PBEsol on r2SCAN geometries predicts that dissolved Au in MoSi2 in I4/mmm (rich limits set by the pure elements or spontaneous vacancies, ignoring other compounds) (remark: not checked against measurements; may not be converged with the cell's size; this route is in doubt) has a Mo-rich equilibrium activation enthalpy of interstitial diffusion, with its most stable site as the zero of energy of 5.38 eV and a Si-rich equilibrium activation enthalpy of interstitial diffusion, with its most stable site as the zero of energy of 5.19 eV.